wurtzite GaN in P63mc, point defect Ir_Ga, charge 0, spin 1, about Cs symmetry, nucleus: Ga with 4 N at 1.91 to 1.95 Å, 3.25 Å from the atom with the most spin, mean of 2 alike; r2SCAN on HSE06 geometries; ⁶⁹Ga quadrupole coupling constant -4.66 MHz; Voronoi atomic spin population ρ 0.016 electrons